[r2SCAN+rVV10] Ni₂B (I4/mcm), P substituting for B (PB), substitution level 1/8: density of states within about 0.4 eV of the Fermi level = 0.595 states/eV per atom
[rVV10] GeGa₂Sb₂Te₇ (P3m1), neutral Sb vacancy defect (VSb) (site 2 of 2), simulation box of 36 atoms (remark: doubtful: the average over energy may be far from the value at the Fermi level itself, and can even change the other way): density of states within about 0.4 eV of the Fermi level = 0.406 states/eV per atom
[PBE] PtSeTe (P3m1), Sb substituting for Pt, 16.7% Sb: density of states within about 0.4 eV of the Fermi level = 0.360 states/eV per atom
[PBE] ordered Zr₀.₅Ti₀.₅Si (Pmn2₁), neutral interstitial Si (Siᵢ), simulation box of 32 atoms: density of states within about 0.4 eV of the Fermi level = 0.434 states/eV per atom
[r2SCAN+rVV10] ZrTiSe₂S₂ (P3m1), P substituting for S (PS) (site 3 of 4), substitution level 1/12: density of states within about 0.4 eV of the Fermi level = 0.253 states/eV per atom
[PBEsol] Fe2MnPtNi4 (Pmm2): density of states within about 0.4 eV of the Fermi level = 1.049 states/eV per atom, spin polarisation near the Fermi level = -26.44 %, largest spin moment on one atom = 3.045 μB
[rev-vdW-DF2] TaNbS2Se2 (P-6m2) (remark: doubtful): density of states within about 0.4 eV of the Fermi level = 0.670 states/eV per atom
[PBEsol] HfWCGe (R3m), B substituting for C (BC), substitution level 1/7: density of states within about 0.4 eV of the Fermi level = 0.408 states/eV per atom
[PBE] HfC (I4/mmm), Sc substituting for Hf, under +0.5% of biaxial strain in the (001) plane, 12.5% Sc: density of states within about 0.4 eV of the Fermi level = 0.190 states/eV per atom
[PBE] Zr₃CN (R3c): density of states within about 0.4 eV of the Fermi level = 0.616 states/eV per atom
[PBEsol] YScTa2Ga4As4 (C222): density of states within about 0.4 eV of the Fermi level = 0.440 states/eV per atom
[LDA] MnTe₂ (Pa3̄), As substituting for Te (AsTe), substitution level 1/16: density of states within about 0.4 eV of the Fermi level = 0.920 states/eV per atom, spin polarisation near the Fermi level = -80.24 %, net spin moment of the cell = 9.305 μB, largest spin moment on one atom = 1.587 μB